At the PBEsol + transition-state theory with r2SCAN vibrations level, AlZr in No. 63 (0.2 at% Zr above stoichiometry) (remark: the same calculation in r2SCAN missed its lab check on diffusion in compounds; a lower path may exist) shows an E$_{a}$ of Zr net-transport diffusivity (not tracer) at 300 °C, ∥ c of 2.07 eV, a lg D of Zr parallel to c at 100 °C, mass-transport diffusivity rather than tracer diffusivity, D in cm² s⁻¹ of -33.8, a lg D of Zr parallel to c at 300 °C, mass-transport diffusivity rather than tracer diffusivity, D in cm² s⁻¹ of -24.0 and a lg D of Zr parallel to c at 400 °C, mass-transport diffusivity rather than tracer diffusivity, D in cm² s⁻¹ of -21.3.